## CaTaO₃ (Imma)
HSE results
theoretical bandgap: 0.00 eV

## LiMn3S4F2 (P-3m1), +2% uniaxial strain along [11-20], other dimensions held
HSE results
theoretical bandgap: 0.00 eV

## Si₄C₃Ge (I-42m)
HSE results
theoretical bandgap: 0.81 eV

## K₂BaPtO₄ (I-4m2)
HSE results
remark: doubtful
theoretical bandgap: 0.46 eV

## GaAl₂BAs₄ (P3m1)
HISS+SOC results
theoretical bandgap: 0.97 eV

## Ba₂MgO₃ (P-3m1)
PBE0 results
theoretical bandgap: 4.22 eV

## ZnCd₅Se₆ (C2)
HISS results
theoretical bandgap: 1.31 eV

## Ti₂MoS₅Se (P3m1)
HSE results
theoretical bandgap: 0.00 eV

## SrNiMn₂ (R3m)
HSE results
remark: not the ground state
theoretical bandgap: 0.00 eV

## CaO₃ (Aea2), (001) in-plane biaxial strain of +1.5%
PBE0 results
theoretical bandgap: 5.34 eV

## InGaAl4N5As (Cm)
r²SCAN results
theoretical bandgap: 0.00 eV

## AuInS2 (I-42d), on the lattice of AgInS2
HSEsol+SOC results
remark: doubtful: the gap is so narrow that the bands may be crossed or inverted
theoretical bandgap: 0.12 eV

## BaK2SnS2Se2 (C2)
vdW-DF3-opt1 results
theoretical bandgap: 1.94 eV

## Ni3Co4Ge2 (P-3m1)
PBEsol+SOC results
theoretical bandgap: 0.00 eV

## TiIrRhAl₆ (P4mm)
GGA-PBEsol results
theoretical bandgap: 0.00 eV

## NaLi₂KI₄ (I-42m)
GGA-PBEsol results
theoretical bandgap: 3.78 eV